{"formula": "Cr3Pt", "sg": "P63/mmc, No. 194", "xc": "AM05", "remark": "doubtful: it includes the strain energy of another functional's geometry", "ΔHf [eV per atom]": 0.0}